Simulation summary

the gas-phase protolysis Ti(NH2)2CpCl + NH3 → Ti(NH2)3Cp + HCl; ωB97X-D3(BJ); length of the reacting Ti–Cl bond in the first reactant: 2.27 Å; Mayer bond order in reactant 1 of the Ti–Cl bond involved in the reaction: 1.00; net charge on the Ti atom in reactant 1 by Hirshfeld partitioning: 0.42 e; reacting H-N bond distance in reactant 2: 1.01 Å; MBO(H–N) for the reacting bond in the second reactant: 1.00
amorphous In-Ga oxide (In:Ga = 1:2), O atom (bonded to 1 In and 2 Ga; 2.33 Å from the defect) at interstitial H (charge -1; as H on metal; nearest metals Ga at 1.7 Å, In at 1.9 Å, In at 2.4 Å, Ga at 2.9 Å and Ga at 3.4 Å); DFT (r2SCAN) (remark: such values missed their lab check; a learned potential made the glass; usually not the lowest form at this charge); ¹⁷O quadrupole coupling constant (C_Q): 5.29 MHz; η (EFG): 0.41